[r2SCAN] KP3O8 (Pnma): net magnetic moment = 0.0 μB/atom
[r2SCAN+rVV10] CrTeCl (P3m1) (remark: the magnetic order is undecided): net magnetic moment = 1.0 μB/atom
[r2SCAN+rVV10] Mg₃In₂Se₆ (R3): formation energy = -1.1 eV/atom
[learned potential, on a structure that it relaxed and DFT didn't] Fe₃CoNi₆ (P2₁/m), (0 1 0) face, slab: large: adsorption energy of F by a learned potential, on a structure that it relaxed and DFT didn't = -0.709 eV
[PBEsol] V₂InN (P6₃/mmc), (10-12) face: work function = 3.9 eV
[r2SCAN] HfMoNi₆ (Pmm2), (0 0 1) face (remark: on the second side of (001), with the saddle 0.58 eV below the gas): barrier to splitting gaseous H2 in r2SCAN = 0 eV
[HSE06 with spin-orbit coupling] ZrTi2O6 (P1): band gap with spin-orbit coupling in HSE06 = 4.38 eV, spin splitting at the valence edge in HSE06 = 0.000 meV, linear coefficient of the valence edge's spin splitting in HSE06 = 0.01 eV Å, share of Rashba's pattern in the valence edge's spins in HSE06 = 0.00 %, spin splitting at the conduction edge in HSE06 = 3 meV, valley splitting of the valence edge in HSE06 = 0.000 meV
[r2SCAN] Pt₆Cu₅In (P2/m): formation energy = -0.2 eV/atom
[r2SCAN] ScZr₃₀Sn₁₈Si₅ (R-3m), spin-paired calculation: density = 7.25 g/cm³, cohesive energy = 5.47 eV/atom, states at Fermi level = 0.581 per eV per atom
[r2SCAN] Zr₃C₂N (P-3m1), N interstitial: volume that one added N atom takes up = 9.5 Å³, change of the cell's net moment with one N atom added = 0.00 μB
[PBEsol] NiCu₂ (P-3m1): net magnetic moment = 0.0 μB/atom
[r2SCAN] LaRuSn₂ (Cmcm): energy of the cheapest swap of two unlike atoms = 2.08 eV